First-principles data

compound	space group	case	method	remark	surface energy σ [J m⁻²]
tetragonal NbTa8 (110)	#139	13.9 Å thick film	HSE06 hybrid DFT	doubtful: it includes the strain energy of another functional's geometry	2.64
tetragonal AgSc3Mg4 (110)	#123	4.9 Å thick film	HSE06 hybrid DFT	doubtful: it includes the strain energy of another functional's geometry	1.01
Fe8Ir	I4/mmm	(100) surface, 8.5 Å film	vdW-DF-C09	doubtful: it includes the strain energy of another functional's geometry	3.35
orthorhombic Ir2Si (100)	#62	7.9 Å thick film	DFT-LDA	doubtful: it includes the strain energy of another functional's geometry	3.12
monoclinic HgK2SeTe (100)	#11	15.9 Å thick film	DFT (PBEsol)	-	0.10
tetragonal GaAg2BO4 (100)	#82	12.1 Å thick film	MACE-MPA-0 (machine-learned potential)	-	0.85
orthorhombic Ti6CO2 (001)	#58	13.3 Å thick film	DFT (PBEsol)	-	2.12
monoclinic Cd2Sr3P4 (010)	#12	8.6 Å thick film	DFT-LDA	doubtful: it includes the strain energy of another functional's geometry	1.03
orthorhombic NbVO4 (010)	#60	17.2 Å thick film	WC	doubtful: it includes the strain energy of another functional's geometry	1.82
Ba2Pt2Al	R-3m	(10-10) surface, 3.8 Å film	SCAN+rVV10	doubtful: it includes the strain energy of another functional's geometry	0.64
tetragonal SnAg4 (101)	#87	10.6 Å thick film	r2SCAN meta-GGA	-	0.85
tetragonal ZrCo2Ge2 (100)	#139	7.5 Å thick film	r2SCAN+rVV10	-	2.56
Cd3Zn2S2Te3	Imm2	(100) surface, 4.3 Å film	r2SCAN meta-GGA	-	0.27
tetragonal SnPb3S2Se2 (110)	#123	6.0 Å thick film	PET-OMat-S (machine-learned potential)	-	0.08
K2TlPO4	Imm2	(100) surface, 11.3 Å film	DFT-LDA	doubtful: it includes the strain energy of another functional's geometry	0.50
tetragonal Sn2BaGe2 (100)	#139	7.4 Å thick film	HSEsol	doubtful: it includes the strain energy of another functional's geometry	0.42
tetragonal Cu8Si (101)	#139	13.1 Å thick film	DFT (PBEsol)	-	1.81
orthorhombic Ti3SiO (110)	#63	9.0 Å thick film	SevenNet-l3i5 (machine-learned potential)	-	1.65
Ba3Pd2Cu2	C2/m	(010) surface, 10.9 Å film	PET-OMat-S (machine-learned potential)	-	0.55
orthorhombic Ga3NP2 (010)	#44	21.9 Å thick film	DFT (PBEsol)	-	0.89
tetragonal Ta2NiO6 (001)	#136	4.5 Å thick film	PET-OMat-S (machine-learned potential)	-	2.61
Zr5RuFe4	P4/mmm	(110) surface, 6.7 Å film	MACE-MPA-0 (machine-learned potential)	-	1.85
tetragonal Ti2ZrHfAs2 (100)	#107	7.5 Å thick film	HSE06 hybrid DFT	doubtful: it includes the strain energy of another functional's geometry	2.08
FeCo2Pt5Ni2	P4/mmm	(110) surface, 5.7 Å film	r2SCAN meta-GGA	-	2.24
tetragonal Zn5TiHf4 (110)	#123	9.1 Å thick film	DFT (PBEsol)	-	2.01
rhombohedral CuSr (11-20)	#166	4.3 Å thick film	r2SCAN+SOC	doubtful: it includes the strain energy of another functional's geometry	0.67
orthorhombic Ni3CoFe2 (010)	#65	15.7 Å thick film	EAM (force field)	-	1.78
tetragonal MoTa7 (100)	#139	4.6 Å thick film	SevenNet-0 (machine-learned potential)	-	2.23
tetragonal Co2PdGe2 (101)	#127	8.8 Å thick film	PET-OMat-S (machine-learned potential)	-	1.44
tetragonal TlFe2S2 (100)	#139	7.3 Å thick film	vdW-DF-cx	doubtful: it includes the strain energy of another functional's geometry	1.05
hexagonal Pd7Pt2 (10-10)	#189	6.6 Å thick film	DFT (PBEsol)	-	1.77
BaAg5Zn2	Immm	(010) surface, 11.4 Å film	DFT (PBEsol)	-	0.87